Simulation summary

Hf3Ta3BC5 (Cm) (-1.6% biaxial strain in the (001) plane) was studied in GGA-PBEsol, where its distance from C to its farthest first-shell neighbor equals 2.302 Å and its lattice strain perpendicular to the (001) planes equals 0.949 %.